DFT results

Cl2F2Fr2Hg (#139)
functional: r2SCAN+rVV10
mean atomic volume: 28 Å³/atom

AgBaO9P3 (#19)
functional: r2SCAN
B/G ratio: 2.26
longitudinal wave speed c_L: 4.04 km s⁻¹
sound velocity v_T (shear mode): 2.13 km s⁻¹
average sound velocity: 2.38 km s⁻¹
Debye temperature: 291 K
κ_min: 0.78 W/m·K